First-principles data

With HSE06-D3(BJ)//r²SCAN+rVV10 with a ωB97M-V cluster correction, we obtain for the reaction O-AlEt2* + H2 → O-AlHEt* + C2H6 (co-reactant's ligand exchange; following O-H* + AlEt3 → O-AlEt2* + C2H6; the grafted Al is bonded to one O and one OH of the surface) on SiO2(101) (α-cristobalite, 4.9 single silanols/nm²) (in-plane supercell area of 1.63 nm²) (remark: not checked against measurements; includes a rearrangement after desorption) an energy of desorption of the volatile reaction product of -0.34 eV.